Computed values

When an In atom (bonded to 6 O; 3.19 Å from the defect) at interstitial H (charge -1; as a hydroxyl; nearest metals Ga at 2.4 Å, In at 2.5 Å, In at 2.8 Å, In at 3.2 Å and Zn at 3.3 Å) in melt-quenched amorphous InGaZnO₄ (quench rate 3 K/ps) is calculated with r2SCAN (remark: such values missed their lab check, which had only other elements; a learned potential made the glass; it may ionize in a larger cell; metals trap two of the electrons, and in HSE06 such forms are almost never as stable as charge +1; includes a lasting rearrangement of the glass; the sign means little, as η is near 1), the quadrupole coupling C_Q of ¹¹⁵In is -125 MHz and the field-gradient asymmetry η is 0.91.